compound & space group & case & method & remark & result \\
\hline
half-Heusler NiMgSb & - & r2SCAN structure & LAK + Boltzmann transport with a constant mean free path & the same calculation in r2SCAN missed its lab check & ordinary weak-field Hall coefficient at 295 K (negative if electron-like) 2.24 ×10⁻¹⁰ m³/C \\
Li2Rh3B2 & Pbam & r2SCAN structure, axes c < a < b & HSE06 + Boltzmann transport with a constant relaxation time & the same calculation in r2SCAN missed its lab check on Hall coefficients for a constant mean free path; the mean Hall coefficient's sign depends on the scattering that is assumed & ordinary weak-field Hall coefficient at 295 K (negative if electron-like) (field along a) 6.74 ×10⁻¹⁰ m³/C; ordinary weak-field Hall coefficient at 295 K (negative if electron-like) (field along b) 4.83 ×10⁻¹⁰ m³/C; ordinary weak-field Hall coefficient at 295 K (negative if electron-like) (field along c) -11.4 ×10⁻¹⁰ m³/C; ordinary weak-field Hall coefficient at 295 K (negative if electron-like) (averaged over directions) 0.058 ×10⁻¹⁰ m³/C \\
SnIrZr & P-62m & r2SCAN structure & LAK + Boltzmann transport with a constant relaxation time & the same calculation in r2SCAN missed its lab check on Hall coefficients for a constant mean free path; so anisotropic that a polycrystal's value can lie far from the mean; numerically unsure, as it hardly conducts in one direction & ordinary weak-field Hall coefficient at 295 K (negative if electron-like) (field along a) 11.7 ×10⁻¹⁰ m³/C; ordinary weak-field Hall coefficient at 295 K (negative if electron-like) (field along c) 64.8 ×10⁻¹⁰ m³/C; ordinary weak-field Hall coefficient at 295 K (negative if electron-like) (averaged over directions) 29.4 ×10⁻¹⁰ m³/C \\
titanium diphosphide & Pnma & r2SCAN structure, axes b < a < c & r2SCAN + Boltzmann transport with a constant relaxation time & this method missed its lab check on Hall coefficients for a constant mean free path; so anisotropic that a polycrystal's value can lie far from the mean & ordinary weak-field Hall coefficient at 295 K (negative if electron-like) (field along a) 7.39 ×10⁻¹⁰ m³/C; ordinary weak-field Hall coefficient at 295 K (negative if electron-like) (field along b) -20.5 ×10⁻¹⁰ m³/C; ordinary weak-field Hall coefficient at 295 K (negative if electron-like) (field along c) -7.38 ×10⁻¹⁰ m³/C; ordinary weak-field Hall coefficient at 295 K (negative if electron-like) (averaged over directions) -6.82 ×10⁻¹⁰ m³/C \\
SrPtSi & P213 & r2SCAN structure & r2SCAN + spin-orbit coupling + Boltzmann transport with a constant relaxation time & the same calculation in r2SCAN missed its lab check on Hall coefficients for a constant mean free path & ordinary weak-field Hall coefficient at 295 K (negative if electron-like) 9.98 ×10⁻¹⁰ m³/C \\
In3Cs2 & I4/mmm & r2SCAN structure & r2SCAN + spin-orbit coupling + Boltzmann transport with a constant relaxation time & the same calculation in r2SCAN missed its lab check on Hall coefficients for a constant mean free path; its Fermi surface is small, so slight doping could change this greatly; it has a gap, or nearly one, in some functional, so may be no metal; the mean Hall coefficient's sign depends on the scattering that is assumed; may not be converged; so anisotropic that a polycrystal's value can lie far from the mean & ordinary weak-field Hall coefficient at 295 K (negative if electron-like) (field along a) 65.2 ×10⁻¹⁰ m³/C; ordinary weak-field Hall coefficient at 295 K (negative if electron-like) (field along c) -3100 ×10⁻¹⁰ m³/C; ordinary weak-field Hall coefficient at 295 K (negative if electron-like) (averaged over directions) -990 ×10⁻¹⁰ m³/C \\
CuHf4P & P4/mcc & r2SCAN structure & HSE06 + Boltzmann transport with a constant mean free path & the same calculation in r2SCAN missed its lab check & ordinary weak-field Hall coefficient at 295 K (negative if electron-like) (field along a) 2.72 ×10⁻¹⁰ m³/C; ordinary weak-field Hall coefficient at 295 K (negative if electron-like) (field along c) 0.502 ×10⁻¹⁰ m³/C; ordinary weak-field Hall coefficient at 295 K (negative if electron-like) (averaged over directions) 1.98 ×10⁻¹⁰ m³/C \\
RbTe6 & C2/c & r2SCAN structure, axes b < a < c & PBEsol + Boltzmann transport with a constant relaxation time & the same calculation in r2SCAN missed its lab check on Hall coefficients for a constant mean free path; without dispersion, so weakly bound layers or chains may lie too far apart; so anisotropic that a polycrystal's value can lie far from the mean; numerically unsure, as it hardly conducts in one direction & ordinary weak-field Hall coefficient at 295 K (negative if electron-like) (averaged over directions) 70.6 ×10⁻¹⁰ m³/C \\
gold & - & - & r2SCAN + Boltzmann transport with electron-phonon scattering & this method missed its lab check on Hall coefficients for a constant mean free path & ordinary weak-field Hall coefficient at 295 K (negative if electron-like) -0.805 ×10⁻¹⁰ m³/C; phonon-limited Hall mobility at 295 K 29 cm²/(V s) \\
1T-cobalt ditelluride & - & r2SCAN structure & r2SCAN + Boltzmann transport with a constant mean free path & this method missed its lab check; without dispersion, so weakly bound layers or chains may lie too far apart; so anisotropic that a polycrystal's value can lie far from the mean & ordinary weak-field Hall coefficient at 295 K (negative if electron-like) (field along a) 2.59 ×10⁻¹⁰ m³/C; ordinary weak-field Hall coefficient at 295 K (negative if electron-like) (field along c) 4.07 ×10⁻¹⁰ m³/C; ordinary weak-field Hall coefficient at 295 K (negative if electron-like) (averaged over directions) 3.08 ×10⁻¹⁰ m³/C \\
Al2Zr3 & P4_2/mnm & r2SCAN structure & r2SCAN + Boltzmann transport with a constant relaxation time & this method missed its lab check on Hall coefficients for a constant mean free path; so anisotropic that a polycrystal's value can lie far from the mean & ordinary weak-field Hall coefficient at 295 K (negative if electron-like) (field along a) 1.12 ×10⁻¹⁰ m³/C; ordinary weak-field Hall coefficient at 295 K (negative if electron-like) (field along c) 5.31 ×10⁻¹⁰ m³/C; ordinary weak-field Hall coefficient at 295 K (negative if electron-like) (averaged over directions) 2.52 ×10⁻¹⁰ m³/C \\
Rh3Ca4H12 & Im-3m & r2SCAN structure & r2SCAN + Boltzmann transport with a constant relaxation time & this method missed its lab check on Hall coefficients for a constant mean free path; the mean Hall coefficient's sign depends on the scattering that is assumed & ordinary weak-field Hall coefficient at 295 K (negative if electron-like) 0.404 ×10⁻¹⁰ m³/C \\
LaIrSi-type PtBaAs & - & r2SCAN structure & HSE06 + Boltzmann transport with a constant relaxation time & the same calculation in r2SCAN missed its lab check on Hall coefficients for a constant mean free path; without dispersion, so weakly bound layers or chains may lie too far apart; the mean Hall coefficient's sign depends on the scattering that is assumed & ordinary weak-field Hall coefficient at 295 K (negative if electron-like) -2.53 ×10⁻¹⁰ m³/C \\
CaRh2Si2 & I4/mmm & r2SCAN structure & LAK + Boltzmann transport with a constant relaxation time & the same calculation in r2SCAN missed its lab check on Hall coefficients for a constant mean free path; the mean Hall coefficient's sign depends on the scattering that is assumed & ordinary weak-field Hall coefficient at 295 K (negative if electron-like) (field along a) 3.35 ×10⁻¹⁰ m³/C; ordinary weak-field Hall coefficient at 295 K (negative if electron-like) (field along c) 0.056 ×10⁻¹⁰ m³/C; ordinary weak-field Hall coefficient at 295 K (negative if electron-like) (averaged over directions) 2.25 ×10⁻¹⁰ m³/C \\
Cu3Au-type SnNi3 & - & r2SCAN structure & r2SCAN + Boltzmann transport with a constant relaxation time & this method missed its lab check on Hall coefficients for a constant mean free path; the mean Hall coefficient's sign depends on the scattering that is assumed & ordinary weak-field Hall coefficient at 295 K (negative if electron-like) -10.4 ×10⁻¹⁰ m³/C \\
Tl3Ca & Pm-3m & r2SCAN structure & HSE06 + Boltzmann transport with a constant relaxation time & the same calculation in r2SCAN missed its lab check on Hall coefficients for a constant mean free path & ordinary weak-field Hall coefficient at 295 K (negative if electron-like) -1.14 ×10⁻¹⁰ m³/C \\
RuAl6 & Cmcm & r2SCAN structure, axes b < a < c & PBEsol + Boltzmann transport with a constant relaxation time & the same calculation in r2SCAN missed its lab check on Hall coefficients for a constant mean free path; a component's sign depends on the scattering that is assumed; so anisotropic that a polycrystal's value can lie far from the mean & ordinary weak-field Hall coefficient at 295 K (negative if electron-like) (field along a) 0.331 ×10⁻¹⁰ m³/C; ordinary weak-field Hall coefficient at 295 K (negative if electron-like) (field along b) 9.82 ×10⁻¹⁰ m³/C; ordinary weak-field Hall coefficient at 295 K (negative if electron-like) (field along c) 18.9 ×10⁻¹⁰ m³/C; ordinary weak-field Hall coefficient at 295 K (negative if electron-like) (averaged over directions) 9.68 ×10⁻¹⁰ m³/C \\
CuZrSi & Pnma & r2SCAN structure, axes b < a < c & PBEsol + Boltzmann transport with a constant relaxation time & the same calculation in r2SCAN missed its lab check on Hall coefficients for a constant mean free path & ordinary weak-field Hall coefficient at 295 K (negative if electron-like) (field along a) 3.43 ×10⁻¹⁰ m³/C; ordinary weak-field Hall coefficient at 295 K (negative if electron-like) (field along b) 4.58 ×10⁻¹⁰ m³/C; ordinary weak-field Hall coefficient at 295 K (negative if electron-like) (field along c) 2.91 ×10⁻¹⁰ m³/C; ordinary weak-field Hall coefficient at 295 K (negative if electron-like) (averaged over directions) 3.64 ×10⁻¹⁰ m³/C \\
Mo5Ge3C & P6_3/mcm & r2SCAN structure & r2SCAN + spin-orbit coupling + Boltzmann transport with a constant mean free path & the same calculation in r2SCAN missed its lab check; so anisotropic that a polycrystal's value can lie far from the mean & ordinary weak-field Hall coefficient at 295 K (negative if electron-like) (field along a) 1.20 ×10⁻¹⁰ m³/C; ordinary weak-field Hall coefficient at 295 K (negative if electron-like) (field along c) -8.16 ×10⁻¹⁰ m³/C; ordinary weak-field Hall coefficient at 295 K (negative if electron-like) (averaged over directions) -1.92 ×10⁻¹⁰ m³/C \\
RhZrP & Pnma & r2SCAN structure, axes b < a < c & HSE06 + Boltzmann transport with a constant mean free path & the same calculation in r2SCAN missed its lab check; its Fermi surface is small, so slight doping could change this greatly; this method found a gap on its coarse mesh, which may be false; the mean Hall coefficient's sign depends on the scattering that is assumed & ordinary weak-field Hall coefficient at 295 K (negative if electron-like) (field along a) 36.9 ×10⁻¹⁰ m³/C; ordinary weak-field Hall coefficient at 295 K (negative if electron-like) (field along b) -25.6 ×10⁻¹⁰ m³/C; ordinary weak-field Hall coefficient at 295 K (negative if electron-like) (field along c) 246 ×10⁻¹⁰ m³/C; ordinary weak-field Hall coefficient at 295 K (negative if electron-like) (averaged over directions) 85.9 ×10⁻¹⁰ m³/C \\
MoSi2-type PdTi2 & I4/mmm & r2SCAN structure & LAK + Boltzmann transport with a constant mean free path & the same calculation in r2SCAN missed its lab check & ordinary weak-field Hall coefficient at 295 K (negative if electron-like) (field along a) 0.700 ×10⁻¹⁰ m³/C; ordinary weak-field Hall coefficient at 295 K (negative if electron-like) (field along c) -0.245 ×10⁻¹⁰ m³/C; ordinary weak-field Hall coefficient at 295 K (negative if electron-like) (averaged over directions) 0.385 ×10⁻¹⁰ m³/C \\
AuCd-type IrMo & - & r2SCAN structure, axes b < a < c & PBEsol + Boltzmann transport with a constant mean free path & the same calculation in r2SCAN missed its lab check & ordinary weak-field Hall coefficient at 295 K (negative if electron-like) (field along a) 1.84 ×10⁻¹⁰ m³/C; ordinary weak-field Hall coefficient at 295 K (negative if electron-like) (field along b) 1.68 ×10⁻¹⁰ m³/C; ordinary weak-field Hall coefficient at 295 K (negative if electron-like) (field along c) 0.683 ×10⁻¹⁰ m³/C; ordinary weak-field Hall coefficient at 295 K (negative if electron-like) (averaged over directions) 1.40 ×10⁻¹⁰ m³/C \\
ThCr2Si2-type BaRh2As2 & I4/mmm & r2SCAN structure & LAK + Boltzmann transport with a constant mean free path & the same calculation in r2SCAN missed its lab check; the mean Hall coefficient's sign depends on the scattering that is assumed & ordinary weak-field Hall coefficient at 295 K (negative if electron-like) (field along a) -0.929 ×10⁻¹⁰ m³/C; ordinary weak-field Hall coefficient at 295 K (negative if electron-like) (field along c) -0.777 ×10⁻¹⁰ m³/C; ordinary weak-field Hall coefficient at 295 K (negative if electron-like) (averaged over directions) -0.878 ×10⁻¹⁰ m³/C \\
CsCl-type TlLa & - & r2SCAN structure & LAK + Boltzmann transport with a constant relaxation time & the same calculation in r2SCAN missed its lab check on Hall coefficients for a constant mean free path; the mean Hall coefficient's sign depends on the scattering that is assumed & ordinary weak-field Hall coefficient at 295 K (negative if electron-like) -9.51 ×10⁻¹⁰ m³/C \\
Sn3CuZr5 & P6_3/mcm & r2SCAN structure & HSE06 + Boltzmann transport with a constant mean free path & the same calculation in r2SCAN missed its lab check; a component's sign depends on the scattering that is assumed; may not be converged; so anisotropic that a polycrystal's value can lie far from the mean & ordinary weak-field Hall coefficient at 295 K (negative if electron-like) (field along a) -0.560 ×10⁻¹⁰ m³/C; ordinary weak-field Hall coefficient at 295 K (negative if electron-like) (field along c) 11.0 ×10⁻¹⁰ m³/C; ordinary weak-field Hall coefficient at 295 K (negative if electron-like) (averaged over directions) 3.31 ×10⁻¹⁰ m³/C \\
TaSiAs & P4/nmm & r2SCAN structure & r2SCAN + Boltzmann transport with a constant mean free path & this method missed its lab check; the mean Hall coefficient's sign depends on the scattering that is assumed; the bands' parts of the mean Hall coefficient nearly cancel, so unequal scattering could change even its sign & ordinary weak-field Hall coefficient at 295 K (negative if electron-like) (field along a) 0.465 ×10⁻¹⁰ m³/C; ordinary weak-field Hall coefficient at 295 K (negative if electron-like) (field along c) 12.0 ×10⁻¹⁰ m³/C; ordinary weak-field Hall coefficient at 295 K (negative if electron-like) (averaged over directions) 4.31 ×10⁻¹⁰ m³/C \\
YB12 & Fm-3m & r2SCAN structure & HSE06 + Boltzmann transport with a constant mean free path & the same calculation in r2SCAN missed its lab check & ordinary weak-field Hall coefficient at 295 K (negative if electron-like) -4.75 ×10⁻¹⁰ m³/C \\
Bi2Pd2Sr & P4/nmm & r2SCAN structure & r2SCAN + spin-orbit coupling + Boltzmann transport with a constant mean free path & the same calculation in r2SCAN missed its lab check; without dispersion, so weakly bound layers or chains may lie too far apart; a component's sign depends on the scattering that is assumed; so anisotropic that a polycrystal's value can lie far from the mean & ordinary weak-field Hall coefficient at 295 K (negative if electron-like) (field along a) 0.743 ×10⁻¹⁰ m³/C; ordinary weak-field Hall coefficient at 295 K (negative if electron-like) (field along c) -0.147 ×10⁻¹⁰ m³/C; ordinary weak-field Hall coefficient at 295 K (negative if electron-like) (averaged over directions) 0.446 ×10⁻¹⁰ m³/C \\
PtBaSi3 & I4mm & r2SCAN structure & PBEsol + Boltzmann transport with a constant mean free path & the same calculation in r2SCAN missed its lab check & ordinary weak-field Hall coefficient at 295 K (negative if electron-like) (field along a) 0.950 ×10⁻¹⁰ m³/C; ordinary weak-field Hall coefficient at 295 K (negative if electron-like) (field along c) 3.71 ×10⁻¹⁰ m³/C; ordinary weak-field Hall coefficient at 295 K (negative if electron-like) (averaged over directions) 1.87 ×10⁻¹⁰ m³/C \\
rock salt lutetium bismuthide & - & - & r2SCAN + Boltzmann transport with electron-phonon scattering & this method missed its lab check on Hall coefficients for a constant mean free path; without dispersion, so weakly bound layers or chains may lie too far apart & ordinary weak-field Hall coefficient at 295 K (negative if electron-like) 15.2 ×10⁻¹⁰ m³/C; phonon-limited Hall mobility at 295 K 58 cm²/(V s) \\
Heusler InPd2Sc & - & r2SCAN structure & HSE06 + Boltzmann transport with a constant mean free path & the same calculation in r2SCAN missed its lab check; the lattice has imaginary phonons at 295 K in one or more functionals & ordinary weak-field Hall coefficient at 295 K (negative if electron-like) 0.926 ×10⁻¹⁰ m³/C \\
hafnium tin carbide MAX phase & P6_3/mmc & - & r2SCAN + Boltzmann transport with electron-phonon scattering & this method missed its lab check on Hall coefficients for a constant mean free path & ordinary weak-field Hall coefficient at 295 K (negative if electron-like) (field along a) -1.42 ×10⁻¹⁰ m³/C; ordinary weak-field Hall coefficient at 295 K (negative if electron-like) (field along c) -0.077 ×10⁻¹⁰ m³/C; ordinary weak-field Hall coefficient at 295 K (negative if electron-like) (averaged over directions) -0.971 ×10⁻¹⁰ m³/C; phonon-limited Hall mobility at 295 K (from the means over directions) 6.4 cm²/(V s) \\